NaLi₂AcP₂ (space group P-3m1)
functional: HSE06
calculated maximum gap around the Fermi energy: 1.484 eV
calculated energy gap between occupied and unoccupied states: 1.484 eV

V₃Mo₂Pd (space group P4/mmm), (110)-oriented surface, t_film = 8.7 Å
functional: SOGGA
remark: doubtful: it includes the strain energy of another functional's geometry
specific surface energy: 2.72 J/m^2

Fr₂RbBiF₆ (space group Fm-3m), neutral Fr-on-Rb antisite defect, 40-atom simulation cell
functional: r²SCAN
mean outward NN displacement Δr around the defect: 0.051 Å
maximum displacement of a host atom from its unrelaxed position: 0.051 Å

Cu₂SnTe₃ (space group Cm), S incorporated on the Te sublattice (next to 3 Cu and 1 Sn), 1-in-15 replacement
functional: mBEEF
average DOS within approximately ±0.4 eV of the Fermi level: 0.184 states/eV per atom

Ac₄CuAg₃O₄SeS₃ (space group Cm)
functional: PBEsol
atomic volume: 19.2 A^3/atom

NaSrCuF₆ (space group P312)
functional: PBEsol+D3(BJ)
largest local magnetic moment (spin contribution): 1.112 μ_B

SrGa2O4 (space group Fd-3m)
functional: r²SCAN
Poisson's ratio (Voigt–Reuss–Hill average): 0.419

BaCuPS₄ (space group I-4)
functional: r2SCAN+SOC
remark: doubtful
hole effective mass m_h* harmonically averaged over directions: 3.291 m0

yttrium orthoaluminate perovskite, (001)-oriented surface, t_film = 10.3 Å
functional: MACE-MPA-0 (machine-learned potential)
specific surface energy: 1.44 J/m^2

CsLiAg₂Br₄ (space group I222)
functional: PBEsol
hole effective mass m_h* harmonically averaged over directions: 0.726 m0
maximum phonon frequency at Γ (simulation cell): 297.3 cm^-1

Cs₂Ag₄BrCl₅ (space group Amm2)
functional: r²SCAN
electron effective mass: 0.45 m0

BaIrGe (space group P4/nmm), (100)-oriented surface, t_film = 4.2 Å
functional: r²SCAN
remark: doubtful
work function Φ: 2.56 eV

Mn₃Ga (space group Pm-3m)
functional: LDA
net magnetic moment μ: 0.99 Bohr magnetons per atom
experimental value: Mn3Ga (tetragonal D0_22, I4/mmm): saturation moment per atom 0.25 μB (approximate value)

YHfCo₄ (space group F-43m), neutral Co vacancy, 24-atom simulation cell
functional: PBEsol
remark: doubtful: two programs disagree under PBEsol
total spin magnetic moment of the cell: 8.922 μ_B

Zr₂RuPt₃Si₄ (space group P-4m2), Ta incorporated on the Zr sublattice, 1-in-8 replacement
functional: vdW-DF2
average DOS within approximately ±0.4 eV of the Fermi level: 0.301 states/eV per atom

Rh4Co (space group I4/m), (110) surface, 4.2 Å film
functional: EV93
work function Φ: 3.96 eV